HSE06 predicts that Bi_{Sn} in kesterite copper zinc tin selenide (space group I4̄) (1 in 4) has a calculated largest gap near EF of 0.376 eV and a calculated energy of the lowest unoccupied state relative to the highest occupied state of 0.000 eV. Measurements on undoped Cu2ZnSnSe4 (tetragonal, I-4) find a band gap of 1.0 eV.